Calculated properties

rhombohedral RbLi2InCl6 in R-3, #148, (11-20) face, 6.4 Å film | HSEsol+SOC | ionisation energy 8.09 eV
rhombohedral ordered Cd0.25Hg0.75Te in R3m, #160, (11-20) face, 11.5 Å film | PBEsol | ionisation energy 4.92 eV